Cs7CuSn8I8O48 (space group P3) / r2SCANh / theoretical band gap with spin-orbit coupling 1.60 eV / density 4.68 g/cm³ / energy above competing phases 75 meV/atom
W3PoTe12O48 (space group P-1) / r2SCANh / theoretical band gap with spin-orbit coupling 2.65 eV
Cu4Si4As4SeS3 (space group Cm) / HSE06 / theoretical band gap with spin-orbit coupling 1.22 eV / density 4.43 g/cm³ / energy above competing phases 2 meV/atom
La4Si2PO8Cl (space group Pnma) / HSE06 / theoretical band gap with spin-orbit coupling 3.06 eV
Sr8Ag7Cu(AsO4)8 (space group C2) / r2SCANh / theoretical band gap with spin-orbit coupling 1.98 eV / density 5.21 g/cm³ / energy above competing phases 47 meV/atom
Ta14W14O76Te (space group R3) / HSE06 / theoretical band gap with spin-orbit coupling 2.11 eV
Mg24HgZn7O32 (space group P4/mmm) / HSE06 / theoretical band gap with spin-orbit coupling 2.50 eV
In7Al8IrO24 (space group P-3m1) / r2SCANh / theoretical band gap with spin-orbit coupling 2.10 eV / density 6.21 g/cm³ / energy above competing phases 45 meV/atom
Y8Al15TcN24 (space group P1) / r2SCANh / theoretical band gap with spin-orbit coupling 1.52 eV / density 4.32 g/cm³ / energy above competing phases 146 meV/atom
Ga15TiSn7IrO40 (space group P1) / r2SCANh / theoretical band gap with spin-orbit coupling 1.75 eV / density 6.02 g/cm³ / energy above competing phases 95 meV/atom
Ca24Sn3XeO32 (space group P4/mmm) / r2SCANh / theoretical band gap with spin-orbit coupling 2.39 eV / density 3.74 g/cm³ / energy above competing phases 108 meV/atom
Ca18OsO19 (space group R-3) / HSE06 / theoretical band gap with spin-orbit coupling 2.96 eV